Simulation summary

According to r2SCAN, Sc4RuRh2Sn in R-3m has a states at Fermi level with spin-orbit coupling of 0.37 per eV per atom. At the r2SCAN+rVV10 level, C7H7KO6S in P-1 shows an electrons per atom (filled shells, O 2p) of 4.8, a band centre from the valence band top (filled shells, O 2p) of -3.33 eV, an electrons per atom (filled shells, S 3p) of 1.5 and a band centre from the valence band top (filled shells, S 3p) of -6.62 eV. According to r2SCAN+rVV10, C$_{16}$H$_{12}$O$_2$ in P2$_1$, #4 has a hole mass (at 5° from [10−1]) of 14 m_e, a hole mass (at 24° from [101]) of 33 m_e and a hole mass (along b) of 36 m_e. At the r2SCAN level, tetragonal WO$_3$ in P4/nmm, #129 shows an electron effective mass of 0.29 m_e. Experiment gives WO3 (P21/c) an electron mass of 0.9 m_e (298 K, approximate value). According to r2SCAN, Tl$_3$MnCr$_2$S$_6$ in C2/m, #12 has a mean Bader charge (Tl) of 0.59 e, a mean Bader charge (Mn) of 1.34 e, a mean Bader charge (Cr) of 1.41 e and a mean Bader charge (S) of -0.99 e. At the r2SCAN level, TiMo$_2$ in Fmmm, #69 shows a mean Bader basin volume (Ti) of 11.4 Å³ and a mean Bader basin volume (Mo) of 17.9 Å³. According to r2SCAN+rVV10, P$_4$O$_6$ in P2$_1$/m, #11 has an electron effective mass of 2.00 m_e. According to r2SCAN+U, BaMnPuO$_6$ in P$\bar{3}$1c, #163 has a sizes of spin moments (with spin-orbit coupling, Mn) of 2.60 μB, a sizes of spin moments (with spin-orbit coupling, Pu) of 2.00 μB and a net spin moment (with spin-orbit coupling) of 4.89 μB per formula unit.